Calculated properties

Within DD-r²SCAN + one-dimensional multiphonon theory with HSE06 coupling, Cd on Ti's site in tetragonal SrTiO3 (I4/mcm) (net spin 1 μB at charge +1 and 0 μB at charge 0, in a metastable form at charge 0) (remark: depends on the cell's size; may include a distortion of the host itself; from an extrapolated curve; such values missed their lab check badly, and real capture can be far faster) is found to have a direct multiphonon capture cross-section at 300 K (hole capture at charge 0) of 2.7e-16 cm².
Within DFT (r2SCAN), zinc blende GaN with Cr on 25% of the cation sites (stress-free, one quasi-random Ga36Cr12N48 cell) (remark: not checked against measurements; a structure has almost no gap, so the k-mesh may be too coarse) is found to have an energy relative to the wurtzite phase of -4.8 meV per formula unit.
A C atom (in C3H10NSi; bonded to 3 H and Si; one of 3 alike) of reacted SiMe3(NHSiMe3) (split into C3H9Si (on Si) and C3H10NSi (on Si)) on bare NiSi (010) substrate (Pnma axes, b < a, c) (θ = 0.44 nm⁻²) was studied in r²SCAN on r²SCAN+rVV10 geometries (remark: the thin slab distorts; the surface is metastable, as it has a lower form; other products may be lower), where its Bader charge of C (ground state) equals -0.71 e and its range of the initial-state C 1s shifts over the like atoms (highest less lowest) equals 0.17 eV.
The band of the O-H stretch of weakly hydrogen-bonded OH bonded to Si (the lower in wavenumber of 2 such; one mode per cell) at the reacting site after the step La-O-H* + HfCl4 → La-O-HfCl3* + HCl (earlier: LaCp3 binds at O-H and loses Cp as CpH, then H2O replaces the grafted group's Cp with OH, releasing CpH (twice)) on α-cristobalite SiO2(101) surface with 4.9 single silanol groups per nm² (in-plane cell area of 1.6 nm²) was studied in rev-vdW-DF2 (remark: such values missed their lab check in r2SCAN+rVV10; the product may have lower forms), where its harmonic wavenumber equals 3540 cm-1.
Within DFT (PBEsol), NaCl-type MgO supercell (16 f.u.) with 2 Ga and 2 Li substituting for Mg (lowest-energy configuration found, zero stress, space group P4/mmm, pseudocubic axes with a ≤ b ≤ c) (remark: not checked against measurements) is found to have a lattice constant a of 4.187 Å, a lattice constant b of 4.200 Å, a lattice constant c of 4.200 Å and a volume per formula unit of 18.46 Å³.
Within DFT (r2SCAN), Si on C's site next to a vacancy of C in 4H-SiC (P63mc) (4H polytype, charge -1, C1 symmetry) is found to have a mean distance from Si to 4 Si neighbours (for the defect's Si) of 2.187 Å and a net spin moment of 1 μB.
A Pd_i center in ordered AlSb0.125As0.875 (F-43m) (alloy with an ordered atomic arrangement) was studied in r²SCAN with HSE06 band edges (remark: a lower state may be missing), where its zero phonon line (electron capture at charge +1) equals 1.35 eV, its relaxation energy (electron capture at charge +1) equals 0.17 eV and its emission width at 300 K (electron capture at charge +1) equals 0.24 eV.
Within a mean-field microkinetic model on RPBE//rev-vdW-DF2 (worse than guessing on published processes), thermally activated ALD of NiAl on aluminum-terminated NiAl(100) with Ni(CO)4 in the first half-cycle and Al(CH3CH(CH2)CH3)3 in the second (doses: 10 Pa for 2 s then 100 Pa for 10 s, with 5 s purges) (remark: this model missed its lab check; growth from the precursor alone may be false; the model has no sink for the precursor's carbon, so any that stays limits growth; saturation is unsure, as dense layers rebuild the surface; no growth of NiAl, with solid C favoured; that may be false, as this functional puts deposition too far uphill) is found to have a net Al growth per cycle (200 °C) of 0.047 atoms/nm² and a net Ni growth per cycle (200 °C) of 0.14 atoms/nm².